Q: What does hybrid DFT (HSE06) give for HfMoGe2 (space group No. 44)?
A: The formation energy from the elements is -0.12 eV/atom.

Q: What does RPA@r²SCAN give for Co2WSi3 (space group P-4m2)?
A: The formation energy from the elements is -0.23 eV/atom.

Task: estimate the hybrid DFT (HSE06) result for ZrCu2Ge (space group P63/mmc) (remark: doubtful: it includes the strain energy of another functional's geometry).
Answer: formation energy from the elements -0.36 eV/atom

Task: estimate the r²SCAN+SOC result for NaScCdCl6 (space group No. 143).
Answer: formation energy from the elements -1.86 eV/atom